Calculated properties

KCaCl3 (space group Pm-3m) | r²SCAN+rVV10 | V/N: 30.0 Å^3/atom
Pt9Cu3B5 (space group P-62m) | DFT-r2SCAN | formation enthalpy: -0.25 eV per atom
Ti3PbC (space group Cmcm, No. 63) | DFT-r2SCAN | V/N: 16.0 Å^3/atom
ZrTa2B6 (space group P6/mmm, No. 191), (10-11) face | DFT-r2SCAN | surface energy: 2.59 J/m2
Cu2CdSnTe4 (space group I-42m, No. 121) | HSE06+D3 | formation enthalpy: -0.25 eV per atom
WMo3 (space group Fm-3m, No. 225) | r²SCAN+DMFT at 600 K with a fixed double counting, paramagnetic | gap in the paramagnetic DMFT spectral function: 0.0 eV | ratio of the DMFT effective mass to the band mass: 1.07 | DMFT local moment μ_loc (instantaneous): 1.728 μ_B | local magnetic moment at long times in dynamical mean-field theory: 0.07 μ_B
RbCu2VS4 (space group Ama2, No. 40), (010) face | DFT-r2SCAN | surface energy: 0.15 J/m2
Sr2PbO4-type Cd2SnO4 | DFT-HSE06 | calculated band-gap energy: 2.05 eV
Ba2CoGe2O7 (space group C2/c), double counting: following, bands: pbesol, kelvin: 300 | PBEsol+DMFT at 300 K, paramagnetic | gap in the paramagnetic DMFT spectral function: 3.4 eV | largest long-lived local moment along one axis in paramagnetic DMFT: 2.90 μ_B | largest DMFT instantaneous local moment m_inst along the spin quantisation axis: 2.89 μ_B
MgTi4O8 (space group F-43m), (100) surface | DFT-r2SCAN | surface energy: 0.77 J/m2
AgInTeSe (space group Cc, No. 9) | r²SCAN+rVV10 | V/N: 30.4 Å^3/atom
CdBe2Se3 (space group Cc) | DFT-r2SCAN | V/N: 20.5 Å^3/atom
LaMg4Ni2 (space group P42/mnm, No. 136) | r²SCAN+DMFT at 600 K with a fixed double counting, paramagnetic | gap in the paramagnetic DMFT spectral function: 0.0 eV | ratio of the DMFT effective mass to the band mass: 1.06 | γ_DMFT per f.u.: 8.6 mJ/(mol K²) | largest DMFT instantaneous local moment m_inst along the spin quantisation axis: 0.88 μ_B | largest long-lived local moment along one axis in paramagnetic DMFT: 0.04 μ_B
CaAlSiN3 (space group Cc, No. 9), (110) face | DFT-r2SCAN (remark: may be polar) | surface energy: 1.83 J/m2
PbCuF6 (space group P-1, No. 2) | DFT-r2SCAN | net magnetization: 0.12 μB/atom
CaNiC2 (space group Amm2, No. 38) | DFT-r2SCAN | shear modulus μ: 80 GPa | elastic modulus: 196 GPa
YPd4Al8 (space group I4/mmm, No. 139) | DFT-r2SCAN | compression modulus: 133 GPa
CaFeF5 (space group P21/c, No. 14) | PBEsol+DMFT at 600 K, paramagnetic | largest DMFT instantaneous local moment m_inst along the spin quantisation axis: 4.83 μ_B | largest long-lived local moment along one axis in paramagnetic DMFT: 4.81 μ_B | calculated energy gap of the paramagnetic state from dynamical mean-field theory: 5.5 eV
V2ZnC MAX phase, (0001) face | DFT-r2SCAN | surface energy: 1.94 J/m2
NaSrAs (space group P-62m, No. 189) | r²SCAN+rVV10 | net magnetization: 0.00 μB/atom
Na2ZrGe2O7 (space group P-1, No. 2), (012) face | DFT-r2SCAN | surface energy: 0.95 J/m2
double perovskite Ba2InSbO6, (311) face | DFT-r2SCAN (remark: may be polar) | surface energy: 1.35 J/m2
Fe4Al3Si (space group P4/mmm, No. 123) | DFT-r2SCAN | formation enthalpy: -0.23 eV per atom
Cu11Mn13O32 (space group C2/m, No. 12) | DFT-r2SCAN | shear modulus μ: 58 GPa | elastic modulus: 156 GPa